First-principles data

pristine Cu(111), H2 adsorbed on a full inhibitor layer of iodoethane (bound by EtI → C2H5* + I*; 2.7 per nm²), lateral cell area: 1.48 nm² by transition-state theory on r²SCAN+rVV10 (remark: this method missed its lab check on layers' densities and losses) => log10 of the prefactor of molecular desorption in s⁻¹ (250 °C) 11.8, log10 of the rate constant of molecular desorption in s⁻¹ (150 °C) 12.3, log10 of the rate constant of molecular desorption in s⁻¹ (250 °C) 12.3, log10 of the rate constant of molecular desorption in s⁻¹ (350 °C) 12.2, log10 of the rate constant of molecular desorption in s⁻¹ (450 °C) 12.1